- InGa2Bi3 [P3m1], (0001) biaxial strain, ε∥ = +1.6%, ε⊥ = 0: PBE density of states N(E) averaged over approximately EF ± 0.2 eV 0.138 states/eV per atom, strain energy 4.202 meV atom⁻¹, average of the two in-plane principal stresses (tension taken as positive) 1.209 GPa
- VPtTe4 [P2/m]: PBE (remark: doubtful: it includes the strain energy of another functional's geometry) ΔEf -0.28 eV atom⁻¹